1. amorphous In-Zn-O with In:Zn = 2:1, In atom (bonded to 5 O at 2.04 to 2.26 Å), defect-free quenched configuration #5: HSE06 on r²SCAN geometries (remark: such values missed their lab check, which had only other elements; a learned potential made the glass) C_Q(¹¹⁵In) 123 MHz
2. amorphous phase of In-Ga-Zn-O with 4:1:1 cation stoichiometry, In atom (bonded to 6 O; 3.82 Å from the defect) at an O vacancy (charge +2; the missing O was bonded to 2 In, 1 Ga and 1 Zn; nearest metals Zn at 2.2 Å, Ga at 2.3 Å, In at 2.5 Å, In at 2.5 Å and Ga at 3.2 Å): HSE06 on r²SCAN geometries (remark: such values missed their lab check, which had only other elements; a learned potential made the glass; includes a lasting rearrangement of the glass) C_Q(¹¹⁵In) 160 MHz
3. amorphous In-Ga-O with In:Ga = 2:1, In atom (bonded to 6 O; 3.35 Å from the defect) at an O vacancy (charge 0; the missing O was bonded to 3 In; nearest metals In at 1.7 Å, In at 2.0 Å, In at 2.2 Å, In at 3.2 Å and In at 3.3 Å): HSE06 on r²SCAN geometries (remark: such values missed their lab check, which had only other elements; a learned potential made the glass) C_Q(¹¹⁵In) 225 MHz
4. amorphous In-Zn-O with In:Zn = 5:1, In atom (bonded to 6 O at 2.17 to 2.23 Å), defect-free quenched configuration #3: r2SCAN (remark: such values missed their lab check, which had only other elements; a learned potential made the glass) C_Q(¹¹⁵In) 88 MHz, asymmetry parameter η of the electric field gradient tensor 0.70